Crystal & System & Functional & Remark & Potential energy referenced to the undisturbed surface and a distant projectile [eV] \\
\hline
clean (111) surface of platinum & one impact of a neutral 6.8 eV Xe atom, incident at 30° from the normal, on a line that passes 0.39 Å from Pt at the top and 0.99 Å from Pt 2.3 Å below the top, slab at 0 K, at the moment of the greatest force on the projectile & r²SCAN & not checked against measurements; one trajectory, not a mean & 4.29 \\